Computed values

1. ZrO₂ with a Re overlayer: DFT (r2SCAN) (remark: a learned potential made the glass) metal work function after separation from the dielectric 4.546 eV, work of separation with slabs frozen at the interface geometry 3.048 J/m2